Simulation summary

NbCo3Ni3Al [Amm2], Ni_Al^0, pure-element reservoirs, 32-atom supercell / SOGGA (remark: doubtful: it includes the strain energy of another functional's geometry) / defect formation energy: 1.54 eV
orthorhombic MnNiGe [Pnma], v_Ni^0, pure-element reservoirs, 24-atom supercell / HSE (remark: doubtful: it includes the strain energy of another functional's geometry) / defect formation energy: 1.13 eV
Mg2RhBiO6 [R3], Bi_i^0, pure-element reservoirs, 40-atom supercell / HSE (remark: doubtful: it includes the strain energy of another functional's geometry) / defect formation energy: 2.32 eV
Co5Se8 [I-4m2], O_i^0, Co-rich limit, 26-atom supercell / r²SCAN / defect formation energy: 0.26 eV
Sr4RuFeO8 [Cmmm], H_i^0, pure-element reservoirs, 28-atom supercell / HSE (remark: doubtful: it includes the strain energy of another functional's geometry) / defect formation energy: -0.70 eV
HfZn8 [I4/mmm], v_Zn^0 (next to 2 Hf and 10 Zn), Hf-rich limit, 27-atom supercell / HSE (remark: doubtful: it includes the strain energy of another functional's geometry) / defect formation energy: 0.59 eV
Ta3WCo8 [P3m1], neutral Ta vacancy (next to 12 Co and 4 Ta), 36-atom cell, from the pure elements / r²SCAN (remark: doubtful) / defect formation energy: -0.34 eV
CaC4O4 (calcium squarate) [I41/amd], v_C^0 (2-fold site), pure-element reservoirs, 36-atom supercell / GGA-PBEsol / defect formation energy: 1.36 eV